Calculated properties

formula; space group; case; functional; remark; calculated lowest direct bandgap [eV]
C5FeSe5; C2/c; -; MS-PBEl; -; 1.877
CoSeCl; C2/m; -; DD-RSH-CAM; -; 2.749
ZnGa₂SnO₆; R3; +3% uniaxial strain along [11-20]; r2SCAN; -; 2.413
C₁₂H₁₈Cd₂Cl₄N₆Te₂; P1̄; -; HSE06+D3; -; 2.827
K₄ThSe₄; C2/m; -; mBEEF; -; 2.156
ZrOsCoGa; F4̄3m; on the lattice of ZrFeCoGa; HSE06; doubtful; 0.622
RaCaScNbO₆; F4̄3m; -; RS-DDH; -; 4.614
ordered RbI₁.₅Br₀.₅; C2/m; -; HSE06; -; 2.934
BaGeBr6; Fm-3m; -; r2SCAN; -; 1.072
NaSrLaBr6; P3; -; evGW0@r²SCAN; -; 6.723
C₂H₈N₂; P2₁/c; at 4 GPa; DSH; -; 8.239
BeCdSi₂As₄; I4̄; -; HSE06; -; 1.869
KRb5Ag2Br4; C2/m; -2.25% uniaxial strain along [100]; RS-DDH; -; 3.276
kesterite copper zinc tin sulphide; -; at 16 GPa; r²SCAN0; -; 2.803
BeMg₂SSe₂; Imm2; -; sX-LDA; -; 3.267
Cs2KSnOF5; I4mm; -2.4% uniaxial strain along [110]; HSE12; -; 5.251